| compound | theory | remark | log10(k∞,max/s⁻¹) at 200 °C | log10(k∞,max/s⁻¹) at 300 °C | log10(k∞,max/s⁻¹) at 400 °C |
|---|---|---|---|---|---|
| gas-phase reaction IrBr3 → IrBr2 + Br | a collision-limit estimate on PBE0-D3(BJ) | not checked against measurements; a ground state's spin is unsure; spin-orbit coupling is treated only roughly | -7.9 | -3.8 | -1.0 |
| the gas-phase reaction SiCl3(NiPr2) → SiCl3 + NiPr2 | a collision-limit estimate on PBE0-D3(BJ) | not checked against measurements | -21.3 | -14.0 | -8.9 |